DFT results

[r²SCAN+D3(BJ)] HfTaTi2Se8 in C2/m, monoclinic: ΔE_f = -1.26 eV per atom
[optB88-vdW] CuAsO4(110) in I41md, tetragonal, film thickness 6.7 Å: ionization potential (IP) = 7.91 eV
[LDA] Ba8Te2SeSI4 in Immm, orthorhombic (remark: doubtful: it includes the strain energy of another functional's geometry): ΔE_mix vs. Cmmm Ba4TeSI2 and Cmmm Ba4TeSeI2 = 0.668 meV atom⁻¹
[PET-OMat-S (machine-learned potential)] Cu8Si in I4/mmm, (110) surface, 16.0 Å film: γ_surf = 1.61 J/m^2
[GGA-PBEsol] germanium disulphide(100) in Fdd2, orthorhombic, film thickness 6.4 Å: γ_surf = 0.41 J/m^2
[MACE-MPA-0 (machine-learned potential)] Hf2NiCu3Al2 in P3m1, trigonal: elastic stiffness c44 = 65.99 GPa, polycrystalline Poisson's ratio ν (Hill average) = 0.291, polycrystalline longitudinal sound velocity = 5.092 km s⁻¹, aggregate shear-wave velocity V_S = 2.766 km s⁻¹, Debye characteristic temperature from elastic data = 371.7 K
[r²SCAN] CaAs2 in Pnma, (010) surface, 3.8 Å film: ionization potential (IP) = 4.70 eV
[r²SCAN] lanthanum iron oxide in Imma, orthorhombic, S dopant on an O site (SO) (5-fold site), 16.7% S doping: a-axis length = 5.705 angstrom, unit-cell edge length b = 8.466 angstrom, length of lattice vector c = 5.793 angstrom, average distance from the dopant site to its 2 nearest neighbors = 2.383 angstrom, atomic volume change ΔΩ/Ω_0 = 14.48 %
[r²SCAN] RuB in P63/mmc, (10-10) surface, 12.3 Å film: mean nearest-neighbour distance = 2.130 angstrom, film thickness (nucleus to nucleus) = 11.04 angstrom, minimum atomic pair distance r_min = 2.079 angstrom
[GGA-PBEsol] TbCu4In in F-43m, cubic, Y dopant on a Tb site (YTb), on 1 of 4 sublattice sites: a-axis length = 7.132 angstrom, average distance from the dopant site to its 16 nearest neighbors = 2.990 angstrom, atomic volume change ΔΩ/Ω_0 = -0.054 %
[HSE] ordered Zr0.5Ti0.5O2(100) in P-421m, tetragonal, film thickness 7.1 Å: CBM depth below vacuum = 4.30 eV
[GGA-PBEsol] HfCrAs in P31m, trigonal, Fe dopant on a Cr site (FeCr), on 1 of 9 sublattice sites: a-axis length = 6.709 angstrom, length of lattice vector c = 3.464 angstrom, average distance from the dopant site to its 12 nearest neighbors = 2.771 angstrom, atomic volume change ΔΩ/Ω_0 = -0.218 %
[GAM] V6Ga2C, (101)-cut slab, slab thickness of about 9 Å, surface indexed in the ordered cell (remark: doubtful: the average over energy may be far from the value at the Fermi level itself, and can even change the other way): electronic DOS in a window of about ±0.2 eV centered on the Fermi energy = 0.849 states/eV per atom
[LDA] AlB2P2As(100) in C2, monoclinic, film thickness 10.3 Å: calculated lowest direct bandgap = 0.570 eV
[r²SCAN] Sr2PdGa3 in P-6m2, hexagonal, neutral Ga antisite on the Pd site (GaPd), 24-atom cell, chemical potentials of the pure elements: energy of formation = 0.34 eV
[r²SCAN+rVV10] GaAl5PAs5 in Pmm2, orthorhombic, Si dopant on a P site (SiP), on 1 of 4 sublattice sites: substitution energy = 2.37 eV